First-principles data

r²SCAN+rVV10 gives the etch step CCl4(g) → CCl3 (on 2 Ni) + Cl (on 1 Ni), where the CCl3 is held only through its Cl, with no bond from its C to the surface (CCl4 breaking its C-Cl bond) on unpassivated NiO(100) surface (1.38 nm^2 surface supercell) (remark: no Hubbard U) a chlorine-carbon distance in the transition-state geometry, for the bond that breaks of 2.60 Å and a minimum possible magnitude of the TS imaginary frequency of 100 1/cm.